Simulation summary

Q: What does r2SCAN give for one sulfur atom introduced into the amorphous MoN structure (averaged over supercells, most stable site in each) (remark: a most stable site has a host atom moved to another place, and a lower one may have been missed; a learned potential made the glass)?
A: The nearest-neighbour distance of S is 2.34 Å and the CN of S is 6.